Compound, Space group, System, Theory, Ionization energy [eV]
Ba3AlO4F, Pnma, "(011) surface, ending in F over Ba, from the bulk band edges", HSE06 hybrid DFT, 4.37